Computed values

At the r²SCAN level, a neutral vacant Al site in PrV₂Al₂₀ (space group Fd-3m) (site 16c at 0 0 0, Al-rich) shows a formation energy of 0.34 eV.
According to r²SCAN, a neutral vacant In site in brownmillerite-type Sr₂In₂O₅ (site 4b at 0.25 0.56 0.03, In-rich) has a formation energy of 5.89 eV.
At the r2SCAN+rVV10 level, a neutral vacant Se site in α-SeO₂ (Se-rich) shows a formation energy of 4.42 eV.
According to r²SCAN, a neutral vacant O site in CaGeO₃ perovskite (space group Pnma) (site 4c at 0.49 0.25 0.57, O-rich) has a formation energy of 4.93 eV.